Calculated properties

Task: estimate the r2SCAN+D3(BJ)-ATM result for the (1 0 0) surface of ScBiO₃ [Pnma] (d_slab = 8.8 Å).
Answer: surface energy 1.13 J/m²

Task: estimate the r2SCAN+rVV10 result for Zr2ScIr6Co3 [C2/m].
Answer: energy of formation -0.52 eV per atom

Q: What does HSE06 give for a substitutional Br impurity at the Te site (site 2 of 2) in KZrTe₂ [R3m] (site fraction 1/14) (remark: doubtful: the cells may differ in a second way, such as a distortion that only some of them made, so their differences needn't come from the stated change)?
A: The density of states within about 0.4 eV of the Fermi level is 0.246 states/eV per atom.

Task: estimate the mBEEF result for alpha-trizinc divanadate (remark: doubtful: it includes the strain energy of another functional's geometry).
Answer: energy of formation -2.11 eV per atom

Q: What does mBEEF give for a neutral Ga-site vacancy (site 1 of 6) in Ga₆P₃As₂Sb [Cm] (supercell size: 36 atoms)?
A: The computed widest gap near the Fermi level is 0.921 eV and the computed gap between filled and empty levels is 0.000 eV.

Task: estimate the PBEsol result for neutral Ta on the vanadium site in V₂TaNbO₈ [Immm] (supercell size: 36 atoms).
Answer: density of states within about 0.4 eV of the Fermi level 0.437 states/eV per atom, spin polarisation near the Fermi level 62.86 %, net spin moment of the cell 10.47 μB and largest spin moment on one atom 1.525 μB

Q: What does r²SCAN give for the (10-10) surface of CrRu2 [P63/mmc] (14.2 Å film) (remark: doubtful: the run may have ended in a false, metastable or unconverged electronic or spin state)?
A: The density of states within about 0.2 eV of the Fermi level is 0.870 states/eV per atom, the spin polarisation near the Fermi level is 9.82 % and the largest spin moment on one atom is 1.387 μB.

Q: What does r²SCAN give for the (100) surface of Cs2MgBr4 [I4/mmm] (5.4 Å film)?
A: The electron affinity is 1.35 eV.

Q: What does PET-MAD-S 1.6 (machine-learned potential) give for MgGaAlSe₂Te₂ [C2]?
A: The energy of formation is -0.85 eV per atom.

Task: estimate the HSE06 result for the (112̄0) surface of BeZn₂Se₂Te [P3m1] (d_slab = 8.0 Å).
Answer: electron affinity 3.18 eV

Q: What does PBEsol give for the (1 0 0) surface of MgZn₂Te₃ [I4̄m2] (d_slab = 10.9 Å)?
A: The surface energy is 0.34 J/m².

Q: What does MEAM (force field) give for Pd8Cu3 [C2/m]?
A: The shear modulus (Hill average) is 41.26 GPa, the Young's modulus (Hill average) is 115.2 GPa, the Poisson's ratio (Hill average) is 0.396, the longitudinal speed of sound in a polycrystal is 4.566 km/s, the transverse speed of sound in a polycrystal is 1.895 km/s and the elastic Debye temperature is 266.8 K.

Q: What does r²SCAN give for the (112̄0) surface of CrAlF₆ [R3̄] (d_slab = 5.0 Å)?
A: The surface energy is 1.06 J/m².

Q: What does MACE-MPA-0 (machine-learned potential) give for the (100) surface of In4SnTe5 [I4/mmm] (8.8 Å film) (remark: doubtful: the cells may differ in a second way, such as a distortion that only some of them made, so their differences needn't come from the stated change)?
A: The surface energy is 0.16 J/m².

Q: What does BEEF-vdW give for a substitutional Ge impurity at the Al site in TiMo₆Al [Pm3̄] (site fraction 1/4) (remark: doubtful: it includes the strain energy of another functional's geometry)?
A: The substitution energy is 0.41 eV.

Task: estimate the r2SCAN+rVV10 result for IrCoGe₄ [P4/mmm].
Answer: density of states within about 0.2 eV of the Fermi level 0.376 states/eV per atom